alpha-quartz SiO2 (P3221), P on Si's site next to interstitial H, charge +1, spin 1/2, about C1 symmetry, nucleus: P with 3 O at 1.51 to 1.55 Å, part of the defect and with the most spin | r²SCAN on HSE06 geometries (remark: this charge is never the stable one; the isotropic part lacks core polarization) | isotropic ³¹P hyperfine coupling constant: 2653 MHz | ³¹P dipolar HFC A_dip (A∥ = A_iso + 2A_dip): 183 MHz